First-principles data

crystal; system; functional; remark; barrier height ΔE‡ referenced to the adsorbed reactant state [eV]; E_TS relative to the separated reactants [eV]; back-reaction barrier from the surface-bound products [eV]
(101) surface of α-cristobalite SiO₂ with 4.9 Q³ silanols per nm²; "reaction O-InEt2* + NH3 → O-InEt(NH2)* + C2H6 (co-reactant's ligand exchange; following O-H* + InEt3 → O-InEt2* + C2H6; the grafted In is bonded to one O and one OH of the surface), 1.63 nm² cell"; HSE06-D3(BJ)//r2SCAN+rVV10 with a CCSD(T) cluster correction; "r2SCAN+rVV10 missed its lab check on barriers; a lower path may exist"; 1.36; 0.54; 1.38